DFT-PBEsol gives tetragonal MnFe3Al4 (space group P4/mmm, No. 123) a volume per atom of 11.8 Å^3/atom.
WC predicts that orthorhombic Ti2MoGe6 (space group C222, No. 21) (remark: doubtful: it includes the strain energy of another functional's geometry) has a formation energy from the elements of -0.42 eV atom⁻¹.